Computed values

* NiAg3 [P4/nmm]: PET-OMat-S (machine-learned potential) lowest q = 0 optical phonon frequency ν$_{opt}$ (minus sign if imaginary) 43.51 cm-1
* OSb$_{2}$Sr$_{4}$ [I4mm]: vdW-DF2 lowest q = 0 optical phonon frequency ν$_{opt}$ (minus sign if imaginary) 46.90 cm-1
* Co$_{2}$Mg$_{2}$Si [P4/mbm]: SevenNet-l3i5 (machine-learned potential) lowest q = 0 optical phonon frequency ν$_{opt}$ (minus sign if imaginary) 58.02 cm-1
* MnCo4Al5 [P4/mmm]: PET-OMat-S (machine-learned potential) lowest q = 0 optical phonon frequency ν$_{opt}$ (minus sign if imaginary) 103.0 cm-1
* GaIn4AsP4 [R3m]: PET-OMat-S (machine-learned potential) lowest q = 0 optical phonon frequency ν$_{opt}$ (minus sign if imaginary) 37.49 cm-1
* C$_{40}$H$_{60}$N$_{2}$O$_{6}$ [P$\bar{1}$], at 4 GPa: rVV10 lowest q = 0 optical phonon frequency ν$_{opt}$ (minus sign if imaginary) 59.52 cm-1
* SiTi [Cmmm], +1.5% axial strain in the [001] direction: DFT-PBEsol lowest q = 0 optical phonon frequency ν$_{opt}$ (minus sign if imaginary) 146.7 cm-1
* Ca$_{4}$O$_{10}$Sn$_{3}$ [I4/mmm]: MACE-MPA-0 (machine-learned potential) lowest q = 0 optical phonon frequency ν$_{opt}$ (minus sign if imaginary) -135.6 cm-1
* Li2CdGeS3Se [Cm]: PET-OMat-S (machine-learned potential) lowest q = 0 optical phonon frequency ν$_{opt}$ (minus sign if imaginary) 66.18 cm-1
* BrClO$_{2}$Tl$_{2}$ [Pmm2]: MACE-MPA-0+D3(BJ) (machine-learned potential) lowest q = 0 optical phonon frequency ν$_{opt}$ (minus sign if imaginary) 49.20 cm-1
* NaC9H7O7 [P-1], -0.5% uniaxial strain along [001]: r2SCAN+D3(BJ) lowest q = 0 optical phonon frequency ν$_{opt}$ (minus sign if imaginary) 56.72 cm-1, mean clamped-ion dielectric constant 2.680, static refractive index n(0) averaged over directions 1.637
* Pt$_{3}$Rh [Pm$\bar{3}$m], (001)-plane biaxial strain: -1.2%: DFT-PBEsol lowest q = 0 optical phonon frequency ν$_{opt}$ (minus sign if imaginary) 129.8 cm-1
* FeInRh$_{2}$ [P4/mmm]: DFT-PBEsol lowest q = 0 optical phonon frequency ν$_{opt}$ (minus sign if imaginary) 135.2 cm-1
* COSe [R3m], (10$\bar{1}$0)-plane biaxial strain: +1.5%: DFT (LDA) lowest q = 0 optical phonon frequency ν$_{opt}$ (minus sign if imaginary) 89.05 cm-1
* AlNbO4 [P21212], -1% biaxial strain in the (100) plane: DFT-PBEsol lowest q = 0 optical phonon frequency ν$_{opt}$ (minus sign if imaginary) 132.7 cm-1, mean clamped-ion dielectric constant 5.529, static refractive index n(0) averaged over directions 2.351
* AlAs$_{2}$In [P3m1]: DFT-r2SCAN lowest q = 0 optical phonon frequency ν$_{opt}$ (minus sign if imaginary) 57.88 cm-1
* CdAl4P4S [R3m]: PET-OMat-S (machine-learned potential) lowest q = 0 optical phonon frequency ν$_{opt}$ (minus sign if imaginary) 49.14 cm-1
* Ge$_{3}$SnTe$_{4}$ [Pmmm]: DFT-PBEsol lowest q = 0 optical phonon frequency ν$_{opt}$ (minus sign if imaginary) -72.08 cm-1, optical reflectance for 589 nm light 77.21 %, real refractive index (589 nm) 3.007, optical extinction coefficient at a wavelength of 589 nm 6.061, real refractive index (193 nm) 1.505, optical extinction coefficient at a wavelength of 193 nm 2.190
* AgCo$_{3}$Fe [Cmcm]: PET-OMat-S (machine-learned potential) lowest q = 0 optical phonon frequency ν$_{opt}$ (minus sign if imaginary) 102.5 cm-1
* ClO$_{4}$Sb$_{2}$Y [P4/mmm]: SevenNet-l3i5 (machine-learned potential) lowest q = 0 optical phonon frequency ν$_{opt}$ (minus sign if imaginary) 61.76 cm-1
* LaO$_{3}$Y [P3m1]: MACE-MPA-0 (machine-learned potential) lowest q = 0 optical phonon frequency ν$_{opt}$ (minus sign if imaginary) 106.8 cm-1
* MnPd$_{6}$Zr [P4/mmm]: DFT-PBEsol lowest q = 0 optical phonon frequency ν$_{opt}$ (minus sign if imaginary) 84.97 cm-1
* Cu$_{2}$HfZn [P4/mmm]: DFT-PBEsol lowest q = 0 optical phonon frequency ν$_{opt}$ (minus sign if imaginary) 116.5 cm-1
* Ge [C2/m]: DFT (LDA) lowest q = 0 optical phonon frequency ν$_{opt}$ (minus sign if imaginary) 50.00 cm-1
* BInIr$_{2}$ [Cmcm]: PET-OMat-S (machine-learned potential) lowest q = 0 optical phonon frequency ν$_{opt}$ (minus sign if imaginary) 52.56 cm-1
* RbCrS2O8 [P-3]: CHGNet 0.3.0 (machine-learned potential) lowest q = 0 optical phonon frequency ν$_{opt}$ (minus sign if imaginary) 63.30 cm-1
* Ge$_{2}$NiRuSm [I$\bar{4}$m2]: DFT-PBEsol lowest q = 0 optical phonon frequency ν$_{opt}$ (minus sign if imaginary) 115.4 cm-1
* MoNb$_{3}$Ru$_{2}$ [P4/mmm]: GAM lowest q = 0 optical phonon frequency ν$_{opt}$ (minus sign if imaginary) 108.5 cm-1
* Ga$_{2}$MnPt [P4/mmm]: MACE-MPA-0 (machine-learned potential) (remark: not the ground state) lowest q = 0 optical phonon frequency ν$_{opt}$ (minus sign if imaginary) 54.10 cm-1
* AlB2-type HfB2 [P6/mmm], +1% uniaxial strain along [0001]: DFT-r2SCAN lowest q = 0 optical phonon frequency ν$_{opt}$ (minus sign if imaginary) 440.4 cm-1
* LaMgNi$_{2}$P$_{2}$ [P$\bar{3}$m1]: SevenNet-l3i5 (machine-learned potential) lowest q = 0 optical phonon frequency ν$_{opt}$ (minus sign if imaginary) 99.46 cm-1
* O$_{6}$PbTeW [P3]: DFT-PBEsol lowest q = 0 optical phonon frequency ν$_{opt}$ (minus sign if imaginary) 70.18 cm-1, mean clamped-ion dielectric constant 5.596, static refractive index n(0) averaged over directions 2.365, n$_{e}$ − n$_{o}$ -0.422